DFT results

DFT-r2SCAN predicts that Ag on Ti's site in Ti2N (space group P42/mnm) has a μ(Ag) of 0.0 μB, a trace of the relaxation volume tensor of 4.2 Å^3, a shortest silver-nitrogen distance of 2.21 Å and a shortest silver-titanium distance of 2.86 Å. DFT-r2SCAN predicts that Ag on C's site in Ti2AlC (space group P63/mmc) has a μ(Ag) of 0.0 μB, a trace of the relaxation volume tensor of 12.8 Å^3, a shortest silver-aluminum distance of 2.35 Å and a shortest silver-titanium distance of 2.84 Å. r²SCAN+rVV10 on rescaled PBEsol geometries gives the Ag solute atom at the (111) surface of Ni (space group Fm-3m, cubic) (unreconstructed, with the B step (close-packed, with a triangular microfacet), on the vicinal (332) surface with terraces 11.3 Å wide, one Ag per 7.3 Å of step, with Ag in place of a top-layer Ni atom at the step's foot) a μ(Ag) of 0.0 μB. DFT-r2SCAN predicts that Ag migration by the interstitial mechanism in TaSi2 (space group P6222) has a μ(Ag) at the transition state of 0.0 μB, a relaxation volume at the saddle point of 22.9 Å^3, a shortest Ag-Si interatomic distance at the saddle point of 2.58 Å and a shortest Ag-Ta interatomic distance at the saddle point of 2.71 Å. DFT-r2SCAN gives Ag hopping between interstitial positions in Ti (space group P6_3/mmc, hexagonal) a local magnetic moment on Ag in the most stable configuration of 0.0 μB, a defect relaxation volume in the ground state of 16.2 Å^3 and a closest Ag-Ti contact in the lowest-energy structure of 2.83 Å.